Calculated properties

r2SCAN gives YAP (YAlO₃) (+1.2% uniaxial strain along [100]) a largest Y–ligand distance in the first coordination shell of 2.568 angstrom and an average transverse strain of -0.309 %.

HSE06 gives monoclinic YBS₃ (C2/m, monoclinic) (+2.25% biaxial strain in the (001) plane) a largest Y–ligand distance in the first coordination shell of 3.027 angstrom and an out-of-plane strain normal to (001) of -2.073 %.